Calculated properties

formula	space group	theory	remark	ΔH_f [eV/atom]
Sm₂O₂Se	P3̄m1, no. 164	DFT (r2SCAN)	doubtful: it includes the strain energy of another functional's geometry	-3.1
TaPt₂Al₅	I4/mmm, no. 139	r2SCAN+rVV10	-	-0.6
C₃H₃BrN₂S₃	P2₁/m, no. 11	HSE06+D3(BJ)	-	0.1
LaYCu₂Ni₂	P3̄m1, no. 164	OFR2	doubtful: it includes the strain energy of another functional's geometry	-0.3
SrPb₂Se₃	Immm, no. 71	DFT-PBEsol	-	-1.0
Lu₂AsSb	R3̄m, no. 166	DFT (r2SCAN)	-	-1.4
CaSbAsO₆	P3̄1m, no. 162	OFR2	-	-1.8
K2LiAgBr2Cl2	Pmm2	DFT (r2SCAN)	doubtful: it includes the strain energy of another functional's geometry	-1.7
Bi₂SbSe₄	Imma, no. 74	hybrid DFT (HSE06)	-	-0.2
MgAgCl₃	P3̄1m, no. 162	PET-OMAD-S (machine-learned potential)	-	-1.3
Rb₂SbSeCl₅	I4mm, no. 107	DFT (LDA)	doubtful: it includes the strain energy of another functional's geometry	-1.4
WIrCu₄	F4̄3m, no. 216	DFT (LDA)	-	0.1
SrPbW₂Se₈	I4̄, no. 82	WC	doubtful: it includes the strain energy of another functional's geometry	-0.5
WTiS4	Cm	DFT (LDA)	doubtful: it includes the strain energy of another functional's geometry	-1.1
RuCuF6	P-31c	SevenNet-0 (machine-learned potential)	-	-1.6
Y₂PdMn₃Ga₄	P4̄m2, no. 115	AM05	doubtful: it includes the strain energy of another functional's geometry	-0.3
NaLi2MoO4	P-42c	DFT-PBEsol	-	-2.0
CsTlIn₂ICl₃	Cm, no. 8	DFT (r2SCAN)	-	-1.2
CuBi3O6	P2/m	DFT-PBEsol	-	-1.0
C₄H₉AsO₄S	Pc, no. 7	SevenNet-l3i5+D3(BJ) (machine-learned potential)	doubtful: it relaxed to a cell whose proportions differ from the given one's by over 8%	-0.4
In₄GaAs₃Sb₂	Imm2, no. 44	PET-OMat-S (machine-learned potential)	-	0.0
UPTe	P4/nmm	SevenNet-l3i5 (machine-learned potential)	doubtful: it relaxed to a cell whose proportions differ from the given one's by over 8%	-0.7
Ba₂HfBiO₆	P1̄, no. 2	SevenNet-0 (machine-learned potential)	doubtful	-2.6
Ta₂WVS₈	Imm2, no. 44	r2SCAN+rVV10	doubtful: it includes the strain energy of another functional's geometry	-1.1
SrCuSn	P6₃/mmc, no. 194	DFT-PBEsol	-	-0.4
Hg6SSeTe4	P3m1	SCAN	-	-0.1
Mg₅Y	P6/mmm, no. 191	hybrid DFT (HSE06)	doubtful: it includes the strain energy of another functional's geometry	0.0
MnOs₆Ga₆	Immm, no. 71	TM	doubtful: it includes the strain energy of another functional's geometry	0.3
Fe2P-type Pt2Ge	P-62m	DFT (r2SCAN)	-	-0.4
La2Rh4CuBi3	P-4m2	MACE-MPA-0 (machine-learned potential)	doubtful: it relaxed to a cell whose proportions differ from the given one's by over 8%	-0.5
Li₂BaGeSTeSe₂	Cm, no. 8	DFT-PBEsol	-	-1.1
Nb2MnPt9	P4/mmm	PET-OMat-S (machine-learned potential)	-	-0.5